Relaxed structures from a DFT study of these cases:
- interstitial N in Al3Ta (I4/mmm)
- interstitial N next to a vacancy of Ta in Al3Ta (I4/mmm)
- interstitial N next to a vacancy of Al in Al3Ta (I4/mmm)

They can include metastable forms and reference structures, such as a clean host or a free molecule. Learned potentials proposed many of the starting structures, and made any amorphous part.

A periodic cell (Al192NTa64), relaxed in r2SCAN:
257
Lattice="0 0 -17.0105 15.3416 0 -8.5053 0 -15.3416 -8.5053" pbc="T T T"
Ta 13.424 -13.418 -29.765
Al 9.587 -15.339 -27.646
Al 13.424 -15.339 -27.649
Al 7.668 -13.423 -27.644
Al 11.504 -13.422 -27.646
Al 9.588 -11.504 -27.644
Al 13.424 -11.503 -27.644
Al 11.508 -9.584 -27.641
Al 15.34 -9.584 -27.641
Al 13.424 -7.659 -27.631
Ta 0.018 -15.324 -25.494
Ta 11.498 -15.333 -25.536
Al 1.923 -13.418 -25.508
Al 5.754 -13.423 -25.514
Al 9.585 -13.421 -25.522
Al 13.424 -13.423 -25.524
Ta 3.838 -11.504 -25.514
Ta 7.67 -11.505 -25.516
Ta 11.506 -11.506 -25.516
Al 9.588 -9.589 -25.514
Al 13.424 -9.589 -25.514
Ta 7.668 -7.673 -25.514
Ta 11.505 -7.674 -25.512
Al 9.583 -5.759 -25.508
Al 13.424 -5.758 -25.485
Ta 11.488 -3.853 -25.494
Al -0.001 -13.418 -23.381
Al 3.838 -13.423 -23.387
Al 7.671 -13.424 -23.39
Al 11.505 -13.42 -23.399
Al 1.919 -11.504 -23.387
Al 5.754 -11.505 -23.388
Al 9.588 -11.506 -23.39
Al 13.424 -11.511 -23.389
Al 3.836 -9.588 -23.388
Al 7.67 -9.589 -23.388
Al 11.505 -9.591 -23.388
Al 5.753 -7.672 -23.388
Al 9.587 -7.673 -23.387
Al 13.424 -7.677 -23.383
Al 7.668 -5.754 -23.387
Al 11.507 -5.759 -23.381
Al 9.583 -3.835 -23.381
Al 13.424 -3.828 -23.389
Al 11.513 -1.918 -23.389
Al 15.335 -1.918 -23.389
Al 13.424 -0.007 -23.389
Al 11.497 -15.333 -21.315
Ta 1.921 -13.421 -21.263
Ta 5.756 -13.424 -21.262
Ta 9.586 -13.421 -21.264
Ta 13.424 -13.44 -21.252
Al 0 -11.501 -21.26
Al 3.837 -11.505 -21.263
Al 7.67 -11.506 -21.262
Al 11.508 -11.512 -21.26
Ta 1.918 -9.586 -21.262
Ta 5.753 -9.589 -21.262
Ta 9.589 -9.591 -21.262
Ta 13.424 -9.598 -21.26
Al 3.836 -7.671 -21.262
Al 7.67 -7.672 -21.263
Al 11.506 -7.676 -21.26
Ta 1.92 -5.756 -21.264
Ta 5.75 -5.753 -21.262
Ta 9.585 -5.756 -21.263
Ta 13.424 -5.759 -21.26
Al 7.666 -3.836 -21.26
Al 11.505 -3.836 -21.267
Ta 9.583 -1.918 -21.26
Ta 13.424 -1.918 -21.264
Al 11.505 0.001 -21.267
Al 1.919 -15.339 -19.141
Al 9.594 -15.332 -19.134
Al 13.424 -15.302 -19.092
Al 0.002 -13.422 -19.141
Al 3.838 -13.423 -19.138
Al 7.67 -13.423 -19.135
Al 11.497 -13.429 -19.134
Al 1.918 -11.504 -19.138
Al 5.754 -11.506 -19.136
Al 9.588 -11.505 -19.135
Al 13.424 -11.518 -19.126
Al 3.836 -9.588 -19.136
Al 7.67 -9.589 -19.136
Al 11.508 -9.593 -19.136
Al 15.34 -9.593 -19.136
Al 1.918 -7.672 -19.135
Al 5.753 -7.671 -19.136
Al 9.588 -7.673 -19.138
Al 13.424 -7.674 -19.138
Al 3.837 -5.754 -19.135
Al 7.668 -5.754 -19.138
Al 11.504 -5.755 -19.141
Al 0.009 -5.748 -19.134
Al 1.913 -3.845 -19.134
Al 5.749 -3.834 -19.136
Al 9.587 -3.838 -19.141
Al 13.424 -3.838 -19.144
Al 3.823 -1.918 -19.126
Al 7.668 -1.918 -19.138
Al 11.504 -1.918 -19.144
Al 5.749 -0.002 -19.136
Ta 0.008 -15.333 -17.031
Ta 11.488 -15.324 -16.988
Al 1.921 -13.421 -17.017
Al 5.753 -13.423 -17.009
Al 9.583 -13.418 -17.003
Al 13.424 -13.419 -16.98
Ta 0 -11.506 -17.011
Ta 3.837 -11.505 -17.011
Ta 7.668 -11.504 -17.009
Ta 11.505 -11.503 -17.007
Al 1.919 -9.589 -17.009
Al 5.753 -9.589 -17.009
Al 9.588 -9.588 -17.009
Al 13.424 -9.588 -17.009
Ta 0.001 -7.674 -17.007
Ta 3.838 -7.673 -17.009
Ta 7.67 -7.672 -17.011
Ta 11.506 -7.671 -17.011
Al 1.923 -5.759 -17.003
Al 5.754 -5.754 -17.009
Al 9.585 -5.756 -17.017
Al 13.424 -5.754 -17.019
Ta 0.018 -3.853 -16.988
Ta 3.839 -3.837 -17.007
Ta 7.67 -3.835 -17.011
Ta 11.498 -3.844 -17.031
Al 1.923 -1.918 -16.98
Al 5.754 -1.918 -17.009
Al 9.588 -1.918 -17.019
Al 13.424 -1.918 -17.024
Ta 3.839 0.001 -17.007
Ta 7.67 0 -17.011
Al 0.001 -13.42 -14.894
Al 3.835 -13.424 -14.885
Al 7.668 -13.423 -14.882
Al 11.507 -13.418 -14.876
Al 1.918 -11.506 -14.885
Al 5.753 -11.505 -14.883
Al 9.587 -11.504 -14.882
Al 13.424 -11.5 -14.877
Al 0.001 -9.591 -14.883
Al 3.836 -9.589 -14.883
Al 7.67 -9.588 -14.883
Al 11.505 -9.586 -14.883
Al 1.919 -7.673 -14.882
Al 5.754 -7.672 -14.883
Al 9.588 -7.671 -14.885
Al 13.424 -7.666 -14.884
Al -0.001 -5.759 -14.876
Al 3.838 -5.754 -14.882
Al 7.671 -5.753 -14.885
Al 11.505 -5.757 -14.894
Al 1.923 -3.835 -14.876
Al 5.756 -3.836 -14.883
Al 9.585 -3.837 -14.894
Al 13.424 -3.834 -14.92
Al 3.841 -1.918 -14.877
Al 7.675 -1.918 -14.884
Al 11.507 -1.918 -14.92
Al 1.923 -0.001 -14.876
Al 5.756 0.001 -14.883
Al 9.585 0.001 -14.894
Al 13.424 -0.001 -14.92
Ta 13.424 -1.918 -12.913
Al 0.009 -15.333 -12.809
Ta 1.92 -13.421 -12.758
Ta 5.75 -13.424 -12.757
Ta 9.585 -13.421 -12.758
Al -0.001 -11.512 -12.755
Al 3.836 -11.506 -12.757
Al 7.67 -11.505 -12.758
Al 11.506 -11.501 -12.755
Ta 1.918 -9.591 -12.757
Ta 5.753 -9.589 -12.757
Ta 9.589 -9.586 -12.757
Ta 13.424 -9.579 -12.754
Al 0 -7.676 -12.755
Al 3.837 -7.672 -12.758
Al 7.67 -7.671 -12.757
Al 11.508 -7.665 -12.755
Ta 1.921 -5.756 -12.758
Ta 5.756 -5.753 -12.757
Ta 9.586 -5.756 -12.758
Al 0.001 -3.836 -12.762
Al 3.84 -3.836 -12.755
Al 7.677 -3.834 -12.755
Al 11.497 -3.844 -12.809
Ta 1.924 -1.918 -12.754
Ta 5.762 -1.918 -12.754
Al 0.001 0.001 -12.762
Al 3.84 0 -12.755
Al 7.677 -0.001 -12.755
Ta 13.424 -5.737 -12.747
Ta 9.605 -1.918 -12.747
N 13.424 -1.918 -10.774
Al 1.913 -15.332 -10.628
Al 0.009 -13.429 -10.628
Al 3.837 -13.423 -10.629
Al 1.918 -11.505 -10.629
Al 5.753 -11.506 -10.631
Al 3.836 -9.589 -10.631
Al 7.67 -9.588 -10.631
Al 1.918 -7.673 -10.633
Al 5.754 -7.671 -10.631
Al 9.588 -7.672 -10.629
Al 0.002 -5.755 -10.635
Al 3.838 -5.754 -10.633
Al 7.67 -5.754 -10.629
Al 11.497 -5.748 -10.628
Al 13.424 -3.875 -10.587
Al 1.919 -3.838 -10.635
Al 5.757 -3.834 -10.63
Al 9.594 -3.845 -10.628
Al 0.002 -1.918 -10.639
Al 3.838 -1.918 -10.633
Al 7.683 -1.918 -10.62
Al 11.467 -1.918 -10.587
Al 5.757 -0.002 -10.63
Al 13.424 -1.918 -8.643
Ta 0.001 -11.503 -8.501
Al 1.919 -9.588 -8.504
Al 5.753 -9.589 -8.504
Ta 0 -7.671 -8.505
Ta 3.837 -7.672 -8.505
Al 1.921 -5.756 -8.512
Al 5.753 -5.754 -8.504
Ta 0.008 -3.844 -8.526
Ta 3.836 -3.835 -8.505
Ta 7.667 -3.837 -8.501
Al 1.918 -1.918 -8.514
Al 5.752 -1.918 -8.504
Al 9.583 -1.918 -8.474
Ta 3.836 0 -8.505
Ta 7.667 0.001 -8.501
Al 0.001 -9.586 -6.378
Al 1.918 -7.671 -6.38
Al 0.001 -5.757 -6.389
Al 3.835 -5.753 -6.38
Al 1.921 -3.837 -6.389
Al 5.751 -3.836 -6.378
Al -0.001 -1.918 -6.415
Al 3.831 -1.918 -6.378
Al 7.665 -1.918 -6.372
Al 1.921 0.001 -6.389
Al 5.751 0.001 -6.378
Al 9.583 -0.001 -6.371
Al 0.009 -3.844 -4.304
Al -0.001 -7.665 -4.25
Al 3.83 -3.834 -4.25
Ta 1.901 -1.918 -4.242
Ta 5.744 -1.918 -4.249
Al 3.83 -0.001 -4.25
Al 7.666 0 -4.25
Al 0.04 -1.918 -2.082

A periodic cell (Al192NTa64), relaxed in r2SCAN:
257
Lattice="0 0 -17.0105 15.3416 0 -8.5053 0 -15.3416 -8.5053" pbc="T T T"
Ta 13.424 -13.425 -29.766
Al 7.665 -13.419 -27.638
Al 11.497 -13.423 -27.636
Al 9.584 -11.5 -27.639
Al 13.424 -11.502 -27.639
Al 11.507 -9.586 -27.642
Al 13.424 -7.668 -27.644
Al 15.337 -5.746 -27.642
Al 5.76 -13.418 -25.511
Al 9.585 -13.42 -25.514
Al 13.424 -13.422 -25.516
Ta 7.672 -11.499 -25.515
Ta 11.507 -11.503 -25.519
Al 9.592 -9.583 -25.514
Al 13.424 -9.582 -25.515
Ta 11.511 -7.662 -25.517
Ta 15.337 -7.662 -25.517
Al 13.424 -5.73 -25.521
Ta 15.332 -3.804 -25.514
Al 0.063 -13.402 -23.359
Al 3.85 -13.419 -23.386
Al 7.672 -13.419 -23.388
Al 11.504 -13.421 -23.398
Al 1.935 -11.497 -23.387
Al 5.757 -11.498 -23.389
Al 9.588 -11.503 -23.391
Al 13.424 -11.505 -23.394
Al 3.839 -9.583 -23.39
Al 7.675 -9.583 -23.39
Al 11.508 -9.585 -23.391
Al 15.34 -9.585 -23.391
Al 5.753 -7.671 -23.389
Al 9.594 -7.665 -23.391
Al 13.424 -7.663 -23.392
Al 7.667 -5.759 -23.39
Al 11.512 -5.739 -23.391
Al 15.336 -5.739 -23.391
Al 9.572 -3.845 -23.387
Al 13.424 -3.796 -23.403
Al 11.443 -1.94 -23.359
Al 13.424 0 -23.129
Ta 5.755 -13.418 -21.262
Ta 9.581 -13.417 -21.275
Ta 13.424 -13.426 -21.288
Al 0.009 -11.505 -21.262
Al 3.842 -11.498 -21.259
Al 7.669 -11.5 -21.266
Al 11.507 -11.507 -21.262
Ta 1.918 -9.586 -21.263
Ta 5.754 -9.582 -21.263
Ta 9.591 -9.588 -21.264
Ta 13.424 -9.586 -21.268
Al 3.833 -7.669 -21.263
Al 7.673 -7.672 -21.263
Al 11.508 -7.669 -21.264
Al 15.34 -7.669 -21.264
Ta 5.752 -5.76 -21.263
Ta 9.588 -5.756 -21.263
Ta 13.424 -5.747 -21.265
Al 7.664 -3.844 -21.259
Al 11.497 -3.837 -21.262
Ta 5.751 -1.923 -21.262
Ta 13.424 -1.917 -21.261
Ta 1.94 -13.416 -21.249
Ta 9.567 -1.926 -21.249
Al 11.465 0 -21.246
Al 13.424 -11.52 -19.154
Al 0.01 -13.423 -19.13
Al 3.841 -13.419 -19.133
Al 7.656 -13.418 -19.142
Al 11.492 -13.447 -19.138
Al 1.922 -11.5 -19.134
Al 5.751 -11.498 -19.136
Al 9.589 -11.508 -19.14
Al -0.001 -9.586 -19.137
Al 3.834 -9.582 -19.135
Al 7.672 -9.587 -19.137
Al 11.511 -9.596 -19.137
Al 15.337 -9.596 -19.137
Al 1.913 -7.666 -19.136
Al 5.753 -7.671 -19.137
Al 9.593 -7.676 -19.136
Al 13.424 -7.674 -19.139
Al 3.834 -5.754 -19.137
Al 7.673 -5.759 -19.135
Al 11.507 -5.755 -19.137
Al 1.918 -3.833 -19.14
Al 5.755 -3.844 -19.136
Al 9.584 -3.841 -19.134
Al 13.424 -3.84 -19.134
Al 3.85 -1.924 -19.142
Al 7.665 -1.923 -19.133
Al 11.497 -1.919 -19.13
Al 5.755 0 -19.133
Al 9.574 0 -19.127
Al 13.424 0 -19.129
Al 13.424 -13.518 -17.118
Al 1.921 -13.42 -17.009
Al 5.747 -13.418 -17.006
Al 9.547 -13.411 -17.03
Ta -0.001 -11.503 -17.014
Ta 3.835 -11.499 -17.009
Ta 7.66 -11.496 -17.01
Ta 11.516 -11.537 -17.009
Ta 15.332 -11.537 -17.009
Al 1.914 -9.583 -17.009
Al 5.75 -9.582 -17.011
Al 9.595 -9.597 -17.012
Al 13.424 -9.612 -17.015
Ta 3.832 -7.668 -17.01
Ta 7.675 -7.674 -17.01
Ta 11.511 -7.68 -17.012
Ta 15.337 -7.68 -17.012
Al 5.757 -5.76 -17.011
Al 9.592 -5.759 -17.009
Al 13.424 -5.759 -17.01
Al 1.911 -5.744 -17.012
Ta 3.846 -3.846 -17.01
Ta 7.672 -3.843 -17.009
Ta 11.507 -3.838 -17.014
Al 1.959 -1.931 -17.03
Al 5.76 -1.923 -17.006
Al 9.585 -1.922 -17.009
Al 13.424 -1.919 -17.011
Ta 0.138 0 -17.032
Ta 3.865 0 -17.002
Ta 7.671 0 -17.008
Ta 11.504 0 -17.018
Al 0.003 -13.421 -14.893
Al 3.834 -13.419 -14.883
Al 7.656 -13.419 -14.881
Al 11.443 -13.402 -14.854
Al 1.918 -11.503 -14.886
Al 5.749 -11.498 -14.883
Al 9.572 -11.497 -14.882
Al 13.424 -11.546 -14.897
Al 3.832 -9.583 -14.885
Al 7.667 -9.583 -14.885
Al 11.512 -9.602 -14.886
Al 15.336 -9.602 -14.886
Al 1.912 -7.665 -14.886
Al 5.753 -7.671 -14.884
Al 9.594 -7.677 -14.886
Al 13.424 -7.679 -14.887
Al 3.839 -5.759 -14.885
Al 7.675 -5.758 -14.885
Al 11.508 -5.756 -14.886
Al 15.34 -5.756 -14.886
Al 1.935 -3.845 -14.882
Al 5.757 -3.844 -14.883
Al 9.588 -3.839 -14.886
Al 13.424 -3.837 -14.889
Al 0.063 -1.94 -14.854
Al 3.85 -1.922 -14.881
Al 7.672 -1.922 -14.883
Al 11.504 -1.92 -14.893
Al 1.939 0 -14.872
Al 5.758 0 -14.882
Al 9.582 0 -14.89
Al 13.424 0 -14.901
Ta 1.925 -13.417 -12.77
Ta 5.751 -13.418 -12.756
Al 0 -11.507 -12.757
Al 3.837 -11.5 -12.761
Al 7.664 -11.498 -12.754
Al 11.497 -11.505 -12.757
Ta 1.915 -9.588 -12.759
Ta 5.752 -9.582 -12.757
Ta 9.588 -9.586 -12.758
Ta 13.424 -9.594 -12.76
Al 3.833 -7.672 -12.757
Al 7.673 -7.669 -12.757
Al 11.508 -7.673 -12.759
Al 15.34 -7.673 -12.759
Ta 1.918 -5.756 -12.758
Ta 5.754 -5.76 -12.757
Ta 9.591 -5.754 -12.759
Ta 13.424 -5.755 -12.763
Al 0.009 -3.837 -12.757
Al 3.842 -3.844 -12.754
Al 7.669 -3.841 -12.761
Al 11.507 -3.835 -12.757
Ta 5.755 -1.923 -12.756
Ta 9.581 -1.925 -12.77
Ta 13.424 -1.916 -12.783
Al 3.847 0 -12.756
Al 7.668 0 -12.758
Al 11.496 0 -12.79
Ta 9.567 -13.416 -12.743
Ta 1.94 -1.926 -12.743
Al 0.042 0 -12.74
Al 13.424 0 -10.739
Al 0.015 -13.447 -10.632
Al 3.85 -13.418 -10.637
Al 1.918 -11.508 -10.635
Al 5.755 -11.498 -10.631
Al 3.834 -9.587 -10.632
Al 7.673 -9.582 -10.63
Al 1.913 -7.676 -10.631
Al 5.753 -7.671 -10.632
Al 9.593 -7.666 -10.631
Al -0.001 -5.755 -10.632
Al 3.834 -5.759 -10.63
Al 7.672 -5.754 -10.632
Al 11.511 -5.746 -10.632
Al 1.922 -3.841 -10.629
Al 5.751 -3.844 -10.631
Al 9.589 -3.833 -10.635
Al 13.424 -3.822 -10.649
Al 0.01 -1.919 -10.625
Al 3.841 -1.923 -10.627
Al 7.656 -1.924 -10.637
Al 11.492 -1.895 -10.632
Al 1.932 0 -10.622
Al 5.752 0 -10.628
Al 9.564 0 -10.638
Al 13.424 -1.824 -8.613
Al 1.959 -13.411 -8.525
Ta 3.846 -11.496 -8.505
Al 1.911 -9.597 -8.507
Al 5.757 -9.582 -8.506
Ta 3.832 -7.674 -8.505
Ta 7.675 -7.668 -8.505
Al 1.914 -5.759 -8.504
Al 5.75 -5.76 -8.506
Al 9.595 -5.744 -8.507
Ta -0.001 -3.838 -8.508
Ta 3.835 -3.843 -8.504
Ta 7.66 -3.846 -8.505
Ta 11.516 -3.804 -8.503
Al 1.921 -1.922 -8.504
Al 5.747 -1.923 -8.501
Al 9.547 -1.931 -8.525
Ta 0.003 0 -8.512
Ta 3.835 0 -8.503
Ta 7.642 0 -8.497
Ta 11.368 0 -8.526
N 13.424 0 -7.941
Al 1.912 -7.677 -6.381
Al 3.832 -5.758 -6.38
Al 1.918 -3.839 -6.38
Al 5.749 -3.844 -6.378
Al 0.003 -1.92 -6.387
Al 3.834 -1.922 -6.378
Al 7.656 -1.922 -6.376
Al 1.924 0 -6.385
Al 5.748 0 -6.377
Al 9.567 0 -6.367
Ta 1.915 -5.754 -4.253
Al 0 -3.835 -4.251
Al 3.837 -3.841 -4.256
Ta 1.925 -1.925 -4.264
Al 0.01 0 -4.285
Al 3.839 0 -4.252
Al 7.659 0 -4.25
Al 0.015 -1.895 -2.127
Al 1.942 0 -2.133

A periodic cell (Al192NTa63), relaxed in r2SCAN:
256
Lattice="0 0 -17.0105 15.3416 0 -8.5053 0 -15.3416 -8.5053" pbc="T T T"
Ta 9.588 -13.424 -29.765
Ta 13.414 -13.414 -29.759
Ta 13.424 -9.588 -29.765
Al 7.669 -13.424 -27.642
Al 11.505 -13.427 -27.64
Al 9.589 -11.507 -27.642
Al 13.427 -11.505 -27.64
Al 11.507 -9.589 -27.642
Al 13.424 -7.669 -27.642
Al 5.747 -13.421 -25.513
Al 9.584 -13.425 -25.516
Al 13.425 -13.425 -25.522
Ta 7.67 -11.507 -25.516
Ta 11.507 -11.507 -25.515
Al 9.589 -9.589 -25.516
Al 13.425 -9.584 -25.516
Ta 11.507 -7.67 -25.516
Al 13.421 -5.747 -25.513
Al 0 -13.433 -23.406
Al 3.816 -13.421 -23.4
Al 7.665 -13.425 -23.389
Al 11.504 -13.426 -23.391
Al 1.92 -11.526 -23.4
Al 5.751 -11.51 -23.388
Al 9.588 -11.508 -23.39
Al 13.426 -11.504 -23.391
Al 3.832 -9.591 -23.388
Al 7.67 -9.589 -23.39
Al 11.508 -9.588 -23.39
Al 5.753 -7.672 -23.39
Al 9.589 -7.67 -23.39
Al 13.425 -7.665 -23.389
Al 7.672 -5.753 -23.39
Al 11.51 -5.751 -23.388
Al 9.591 -3.832 -23.388
Al 13.421 -3.816 -23.4
Al 11.526 -1.92 -23.4
Al 13.433 0 -23.406
Ta 1.928 -13.414 -21.254
Ta 5.754 -13.424 -21.26
Ta 9.586 -13.424 -21.266
Ta 13.428 -13.428 -21.256
Al 0 -11.512 -21.266
Al 3.837 -11.505 -21.266
Al 7.67 -11.505 -21.264
Al 11.507 -11.507 -21.263
Ta 1.918 -9.588 -21.26
Ta 5.754 -9.588 -21.263
Ta 9.589 -9.589 -21.265
Ta 13.424 -9.586 -21.266
Al 3.836 -7.672 -21.264
Al 7.671 -7.671 -21.264
Al 11.505 -7.67 -21.264
Ta 5.753 -5.753 -21.265
Ta 9.588 -5.754 -21.263
Ta 13.424 -5.754 -21.26
Al 7.672 -3.836 -21.264
Al 11.505 -3.837 -21.266
Ta 9.588 -1.918 -21.26
Ta 13.414 -1.928 -21.254
Al 11.512 0 -21.266
Al 0 -13.432 -19.144
Al 3.837 -13.427 -19.135
Al 7.673 -13.424 -19.137
Al 11.501 -13.414 -19.134
Al 1.914 -11.505 -19.135
Al 5.753 -11.507 -19.136
Al 9.586 -11.505 -19.138
Al 13.414 -11.501 -19.134
Al 0 -9.586 -19.134
Al 3.834 -9.589 -19.136
Al 7.67 -9.588 -19.137
Al 11.505 -9.586 -19.138
Al 1.918 -7.669 -19.137
Al 5.753 -7.671 -19.137
Al 9.588 -7.67 -19.137
Al 13.424 -7.673 -19.137
Al 3.837 -5.755 -19.138
Al 7.671 -5.753 -19.137
Al 11.507 -5.753 -19.136
Al 0 -5.747 -19.141
Al 1.928 -3.84 -19.134
Al 5.755 -3.837 -19.138
Al 9.589 -3.834 -19.136
Al 13.427 -3.837 -19.135
Al 3.84 -1.928 -19.134
Al 7.669 -1.918 -19.137
Al 11.505 -1.914 -19.135
Al 5.747 0 -19.141
Al 9.586 0 -19.134
Al 13.432 0 -19.144
Al 13.477 -13.477 -17.055
Al 1.864 -1.864 -17.055
Al 1.917 -13.425 -17.017
Al 5.757 -13.425 -17.011
Al 9.595 -13.421 -17.008
Ta 0 -11.503 -17.005
Ta 3.834 -11.507 -17.01
Ta 7.672 -11.507 -17.011
Ta 11.506 -11.506 -17.014
Al 1.917 -9.584 -17.011
Al 5.753 -9.589 -17.011
Al 9.591 -9.591 -17.01
Al 13.421 -9.595 -17.008
Ta 0 -7.655 -17.009
Ta 3.835 -7.67 -17.011
Ta 7.671 -7.671 -17.011
Ta 11.507 -7.672 -17.011
Al 5.751 -5.751 -17.01
Al 9.589 -5.753 -17.011
Al 13.425 -5.757 -17.011
Al 1.921 -5.747 -17.008
Ta 0 -3.815 -17.013
Ta 3.835 -3.835 -17.014
Ta 7.67 -3.835 -17.011
Ta 11.507 -3.834 -17.01
Al 5.747 -1.921 -17.008
Al 9.584 -1.917 -17.011
Al 13.425 -1.917 -17.017
Ta 3.815 0 -17.013
Ta 7.655 0 -17.009
Ta 11.503 0 -17.005
N 0 0 -15.26
Al 0 -13.428 -14.885
Al 3.837 -13.426 -14.885
Al 7.677 -13.425 -14.884
Al 11.526 -13.421 -14.895
Al 1.915 -11.504 -14.885
Al 5.754 -11.508 -14.885
Al 9.591 -11.51 -14.883
Al 13.421 -11.526 -14.895
Al 0 -9.585 -14.885
Al 3.834 -9.588 -14.885
Al 7.672 -9.589 -14.885
Al 11.51 -9.591 -14.883
Al 1.917 -7.665 -14.884
Al 5.753 -7.67 -14.885
Al 9.589 -7.672 -14.885
Al 13.425 -7.677 -14.884
Al 3.832 -5.751 -14.883
Al 7.67 -5.753 -14.885
Al 11.508 -5.754 -14.885
Al 0 -5.737 -14.876
Al 1.92 -3.816 -14.895
Al 5.751 -3.832 -14.883
Al 9.588 -3.834 -14.885
Al 13.426 -3.837 -14.885
Al 0 -1.909 -14.901
Al 3.816 -1.92 -14.895
Al 7.665 -1.917 -14.884
Al 11.504 -1.915 -14.885
Al 1.909 0 -14.901
Al 5.737 0 -14.876
Al 9.585 0 -14.885
Al 13.428 0 -14.885
Al 0 0 -12.925
Ta 1.913 -13.428 -12.75
Ta 5.755 -13.424 -12.761
Al 3.834 -11.507 -12.758
Al 7.672 -11.505 -12.759
Al 11.505 -11.505 -12.761
Ta 1.918 -9.586 -12.761
Ta 5.753 -9.589 -12.76
Ta 9.588 -9.588 -12.757
Al 0 -7.67 -12.758
Al 3.836 -7.67 -12.759
Al 7.671 -7.671 -12.759
Al 11.505 -7.672 -12.759
Ta 1.918 -5.754 -12.754
Ta 5.754 -5.754 -12.757
Ta 9.589 -5.753 -12.76
Ta 13.424 -5.755 -12.761
Al 0 -3.83 -12.761
Al 3.837 -3.837 -12.761
Al 7.67 -3.836 -12.759
Al 11.507 -3.834 -12.758
Ta 5.754 -1.918 -12.754
Ta 9.586 -1.918 -12.761
Ta 13.428 -1.913 -12.75
Al 3.83 0 -12.761
Al 7.67 0 -12.758
Al 0 -11.504 -12.749
Ta 1.928 -1.928 -12.748
Al 11.504 0 -12.749
Al 0 -13.404 -10.641
Al 3.84 -13.414 -10.629
Al 1.928 -11.501 -10.629
Al 5.755 -11.505 -10.633
Al 0 -9.595 -10.636
Al 3.837 -9.586 -10.633
Al 7.671 -9.588 -10.632
Al 1.918 -7.673 -10.632
Al 5.753 -7.67 -10.632
Al 9.588 -7.671 -10.632
Al 0 -5.756 -10.629
Al 3.834 -5.753 -10.631
Al 7.67 -5.753 -10.632
Al 11.505 -5.755 -10.633
Al 1.914 -3.837 -10.629
Al 5.753 -3.834 -10.631
Al 9.586 -3.837 -10.633
Al 13.414 -3.84 -10.629
Al 0 -1.91 -10.639
Al 3.837 -1.914 -10.629
Al 7.673 -1.918 -10.632
Al 11.501 -1.928 -10.629
Al 1.91 0 -10.639
Al 5.756 0 -10.629
Al 9.595 0 -10.636
Al 13.404 0 -10.641
Al 1.864 -13.477 -8.549
Ta 0 -11.526 -8.507
Ta 3.835 -11.506 -8.509
Al 1.921 -9.595 -8.503
Al 5.751 -9.591 -8.505
Ta 0 -7.686 -8.503
Ta 3.835 -7.672 -8.505
Ta 7.671 -7.671 -8.506
Al 1.917 -5.757 -8.506
Al 5.753 -5.753 -8.505
Al 9.591 -5.751 -8.505
Ta 0 -3.838 -8.5
Ta 3.834 -3.834 -8.504
Ta 7.672 -3.835 -8.505
Ta 11.506 -3.835 -8.509
Al 1.917 -1.917 -8.512
Al 5.757 -1.917 -8.506
Al 9.595 -1.921 -8.503
Al 13.477 -1.864 -8.549
Ta 0 0 -8.498
Ta 3.838 0 -8.5
Ta 7.686 0 -8.503
Ta 11.526 0 -8.507
Al 0 -9.605 -6.371
Al 1.917 -7.677 -6.379
Al 0 -5.757 -6.379
Al 3.834 -5.754 -6.38
Al 1.915 -3.837 -6.38
Al 5.754 -3.834 -6.38
Al 0 -1.914 -6.379
Al 3.837 -1.915 -6.38
Al 7.677 -1.917 -6.379
Al 1.914 0 -6.379
Al 5.757 0 -6.379
Al 9.605 0 -6.371
Al 0 -7.672 -4.252
Ta 1.918 -5.755 -4.256
Al 3.834 -3.834 -4.253
Ta 5.755 -1.918 -4.256
Al 7.672 0 -4.252
Al 0 -3.838 -4.244
Ta 1.913 -1.913 -4.245
Al 0 0 -4.188
Al 3.838 0 -4.244
Al 0 -1.938 -2.136
Al 1.938 0 -2.136
